We ran DFT-r2SCAN on intermetallic Mn3Ni2Be20Al5 in C2, No. 5 (remark: the magnetic order is undecided) and found that its largest atomic moment is 2.62 μB, its magnetisation is 0.13 T and its size of the spin polarisation at Fermi level is 18 %.